First-principles data

PET-MAD-S 1.6 (machine-learned potential) run on orthorhombic lithium aluminum tantalum oxide (Li₄AlTaO₆) (space group Amm2), +1.5% equibiaxial strain in (100) finished: E_strain = 1.890 meV/atom, avg. in-plane stress (+ = tension) = 1.877 GPa